InGaZnO4 in a low-density amorphous state at 4.75 g/cm³, Ga atom (with a share of the trapped electrons; neighbours O at 1.85, 1.88 and 2.02 Å; nearest metal In at 2.88 Å; 1.4 Å from the defect) at an O vacancy (charge 0; the missing O was bonded to 2 In and 1 Ga; nearest metals Ga at 1.4 Å, In at 1.7 Å, In at 2.3 Å, Ga at 3.3 Å and Zn at 3.8 Å) by HSE06 ΔSCF on r2SCAN geometries (remark: not checked against measurements; a learned potential made the glass) => Ga 2p core-level shift (CLS) from the mean Ga binding energy in the pristine film -0.29 eV